First-principles data

With PBEsol at r²SCAN's lattice, we obtain for the In(Si)-Oᵢ complex in diamond cubic silicon (Fd3̄m) (charge +1, Cs symmetry, local vibrational mode: the highest of 2, an asymmetric Si-O-Si stretch) (remark: the structure may be metastable in r2SCAN) a harmonic wavenumber for a supercell of 64 lattice sites with single-k-point sampling of 914 cm⁻¹.